Q: What does RPBE ΔSCF on r²SCAN+rVV10 geometries give for a surface Cu atom (bonded to H and 9 Cu, and to Al of the adsorbate; 0.1 Å above the adsorbate-free surface's top heavy atom; one of 2 alike) beside reacted AlH3(NMe3) (split into C3H11AlN (on Cu) and H (on Cu)) on bare (111)-oriented copper surface (adsorbate coverage of 1.14 per nm²) (remark: its lab check passed, but had no case like this; other products may be lower)?
A: The binding energy of the Cu 2p3/2 photoemission line (zero at the Fermi level, calibrated using one measured line) is 933.12 eV and the Cu 2p3/2 binding energy shift relative to the substrate peak is 0.31 eV.